Simulation summary

crystal  space group  theory  result
intermetallic Ba2Sr6Ni  Fm-3m  DFT-r2SCAN  NN Sr–Ni separation 2.97 Å; NN Ba–Sr separation 4.36 Å
intermetallic Sr3Cu6Ga5  Immm  DFT-r2SCAN  NN Cu–Ga separation 2.48 Å; NN Sr–Ga separation 3.20 Å; NN Sr–Cu separation 3.21 Å